Calculated properties

| formula | system | theory | remark | reaction energy without zero-point or thermal corrections [eV] | reaction free energy at 200 °C with each gas at 1 bar [eV] | reaction free energy at 300 °C with each gas at 1 bar [eV] | reaction free energy at 400 °C with each gas at 1 bar [eV] |
|---|---|---|---|---|---|---|---|
| 2 PtF6 (g) + 4 SiH3Cl (g) → Pt2Si (s) + 3 SiF4 (g) + 4 H2 (g) + 4 HCl (g) | - | r2SCAN+rVV10//rev-vdW-DF2 | this method missed its lab check, putting depositions too far uphill | -33.43 | -35.97 | -36.47 | -36.98 |
| reaction Ir(EtCp)(chd)(g) + 9/2 CH3CH2OH(g) → Ir(s) + 9/2 CH3CHO(g) + 13/2 C2H4(g) | chd: 1,3-cyclohexadiene | RPBE//rev-vdW-DF2 | this method missed its lab check, putting depositions too far uphill | 3.38 | -2.04 | -3.01 | -3.97 |